Calculated properties

Calculations on chalcopyrite magnesium germanium diphosphide with DFT-HSE06 yield a ΔE for the lowest-energy site swap of two unlike atoms of 1.58 eV.
With DFT-r2SCAN, we obtain for a neutral copper vacancy defect in CuGaOS (space group P4/nmm) a vacancy-induced change in total magnetic moment of 0.00 μB.
Calculations on BaPdGe (space group P213) with DFT-r2SCAN yield a magnetic moment of 0.00 μB per atom.
Calculations on BRbS₃ (space group P2₁/c) with r2SCAN+rVV10 yield an elongation of the equilibrium crystal shape of 1.57, a flatness of the equilibrium crystal shape of 1.01, an area fraction of the dominant facet family in the Wulff shape of 34 %, a mean surface energy of the equilibrium morphology of 0.285 J/m2, an E_f of a 5 nm nanoparticle of -0.802 eV atom⁻¹ and a sphericity of the equilibrium crystal shape of 0.92.
Calculations on Cs₆Ge₂O₇ (space group P2₁/c) with DFT-HSE06 yield a calculated band-gap energy of 4.65 eV.
Calculations on K3SbS3 (space group P213) with DFT-r2SCAN yield a bulk modulus K of 18 GPa.
With r2SCAN+rVV10, we obtain for the (10-11) surface of Pd2BiSe (space group P-6m2) (another cut) a surface energy σ of 0.86 J/m2.
Calculations on Hg(C5H3N6)2·2H2O (space group P21/c) with r2SCAN+rVV10 yield an ε_STH − ε_VBM of 1.07 eV and a STH binding energy of 0.388 eV.
With DFT-PBEsol, we obtain for zirconium iridium silicide (Zr₂Ir₃Si₄) (space group Cmce) a ΔEf of -1.00 eV atom⁻¹.
With DFT-r2SCAN, we obtain for Al₂N₄SiZn (space group I4̄2m) a mean atomic volume of 10.3 A^3/atom.
With DFT-r2SCAN, we obtain for intermetallic HfTi₂Mn (space group F4̄3m) a magnetic moment of 0.28 μB per atom.
Calculations on intermetallic FeCo₄Al (space group P3m1) with r2SCAN+rVV10 yield a mean surface energy of the equilibrium morphology of 2.734 J/m2, a flatness of the equilibrium crystal shape of 1.01, an elongation of the equilibrium crystal shape of 1, a sphericity of the equilibrium crystal shape of 0.95 and an E_f of a 5 nm nanoparticle of 0.019 eV atom⁻¹.
With DFT-r2SCAN, we obtain for a (1 0 0)-oriented intermetallic Ti₅Ir surface (space group Cmmm) a surface energy σ of 2.14 J/m2.
Calculations on the (2 0 1) facet of cesium lead telluride (Cs₂PbTe₃) (space group C2/m) with r2SCAN+rVV10 (remark: perhaps lowered by a distortion) yield a surface energy σ of 0.22 J/m2.
Calculations on barium bismuth oxide (BaBi₂O₆) (space group P3̄1m) with DFT-r2SCAN yield a ΔEf of -1.49 eV atom⁻¹.
Calculations on the (112̄0) facet of actinium titanium germanide (AcTiGe₃) (space group P6₃/mmc) with DFT-r2SCAN yield a surface energy σ of 1.16 J/m2.
Calculations on ordered HfGe₀.₅Si₁.₅ (space group C222₁) with DFT-r2SCAN yield an average formation energy E_f for a vacancy set of 2.33 eV.
With r2SCAN+U, we obtain for manganese zirconium oxide (MnZrO₃) (space group R3c) a calculated density of 5.28 g/cm³ and an energy relative to the most stable decomposition products of 28 meV/atom.
Calculations on Ge in dilute solid solution in titanium molybdenum nitride (TiMoN₂) (space group Pmmn) with DFT-r2SCAN yield a heat of solution of germanium on the nitrogen sublattice of 5.75 eV, a ΔH_sol(Ge on N site) at saturation of 6.37 eV and a Ge_N defect relaxation volume ΔV_rel of 13.5 Å3.
Calculations on intermetallic SrAu₄Cd₂ (space group I4/mmm) with DFT-r2SCAN yield a surface energy of the most stable facet and termination of 0.68 J/m2 and a WF of the most easily formed facet in its most stable termination of 4.39 eV.
Calculations on palladium(II) sulfite (PdSO₃) (space group P2₁/m) with DFT-HSE06 yield a calculated band-gap energy of 2.38 eV.
With r2SCAN+rVV10, we obtain for CaY6Te8 (space group Fm-3m) a magnetic moment of 0.00 μB per atom.
With the study of a defect in HSE06 (with r2SCAN+rVV10's lattice and size correction), we obtain for arsenic on the sulfur site in As₂S₂Se (space group P2₁/c) a donor level below the CBM (HSE06) of 1.00 eV, a defect acceptor ionization energy EA − EV calculated with HSE06 of 1.32 eV and an ionisation energy of the defect's deepest level with respect to the nearer band edge (HSE06) of 0.84 eV.
Calculations on BLiSi (space group P6₃mc) with DFT-HSE06 yield a calculated band-gap energy of 1.29 eV.
With r2SCAN+rVV10, we obtain for MgCu2-type BaPt₂ a surface energy of the most stable facet and termination of 1.00 J/m2 and a WF of the most easily formed facet in its most stable termination of 2.05 eV.
Calculations on intermetallic ZrTi₂Co (space group Cmcm) with RPBE (remark: −3.33 eV and −2.96 eV on other faces) yield an E_ads(O) from RPBE of -2.88 eV.
With DFT-r2SCAN, we obtain for dihafnium nitride (Hf₂N) (space group P4₂/mnm) an elongation of the equilibrium crystal shape of 1.04, a flatness of the equilibrium crystal shape of 1, an area fraction of the dominant facet family in the Wulff shape of 47.8 %, a mean surface energy of the equilibrium morphology of 2.22 J/m2, an E_f of a 5 nm nanoparticle of -1.078 eV atom⁻¹ and a sphericity of the equilibrium crystal shape of 0.94.
With r2SCAN+U, we obtain for calcium iron vanadium oxide (Ca₃Fe₄V₆O₂₄) (space group P1̄) a magnetic moment of 0.00 μB per atom.
Calculations on copper manganese iron oxide (Cu₈Mn₇FeO₁₆) (space group P1̄) with r2SCAN+U yield a mean atomic volume of 11.5 A^3/atom.
Calculations on Sr4BiO7 (space group P21) with r2SCAN+rVV10 yield a bulk modulus K of 90 GPa.
With band alignment (HSE06, as a correction to r2SCAN+rVV10), we obtain for a (1 0 0)-oriented spinel tritin tetranitride surface (space group Fd3̄m) (remark: about 0.6 eV less on a face of like energy) a lower of the electron and hole barrier heights from silicon calculated with HSE06 of -0.15 eV and a CBO vs Si (HSE06, most stable facet) of -0.15 eV.
Calculations on titanium zinc oxide (Ti₃Zn₂O) (space group P4₁32) with r2SCAN+rVV10 yield a ΔEf of -1.18 eV atom⁻¹.